Calculated properties

cubic Na₆S₂O₈FCl (Fm3̄m), Cl_S[0] defect, periodic cell with 36 atoms by DFT (PBEsol) => total magnetic moment per cell 1 μ_B, maximum local spin moment 0.164 μ_B
tetragonal LaCuOS (P4/nmm), (1 0 0) slab, slab thickness = 7.9 Å by HSE06 hybrid DFT => calculated band-gap energy 2.8 eV [observed: bulk LaCuOS (ZrCuSiAs type, P4/nmm): band gap 3.1 eV (direct)]